Calculated properties

With r2SCAN+rVV10, we obtain for the reaction Ru(EtCp)2 → C14H17Ru* + H* (by C-H scission; Ru(EtCp)2 = bis(ethylcyclopentadienyl)ruthenium) at a full inhibitor layer of 3-hexyne (bound by hexyne → C6H9* + ½ H2; 3.4 per nm²), less one molecule per cell, on bare (110) face of tungsten (1.48 nm² cell) a Bader charge of the reacting W atom at the transition state of 0.31 e, a Bader charge of the reacting C atom at the transition state of -0.24 e and a Bader charge of the reacting H atom at the transition state of -0.21 e.